Computed values

compound & space group & theory & result \\
\hline
Fe$_4$NiPt$_5$ & No. 123 & r²SCAN & density of states at the Fermi level with spin-orbit coupling 0.79 per eV per atom; E$_{coh}$ (SOC) 5.15 eV atom⁻¹ \\
CoIrSe$_6$ & No. 2 & r²SCAN & density of states at the Fermi level with spin-orbit coupling 0.07 per eV per atom \\
Ba5Ag2AuO & Cmc21 & r²SCAN & density of states at the Fermi level with spin-orbit coupling 0.63 per eV per atom \\
La$_2$PdAu$_3$Al$_4$ & No. 115 & r²SCAN & density of states at the Fermi level with spin-orbit coupling 0.50 per eV per atom \\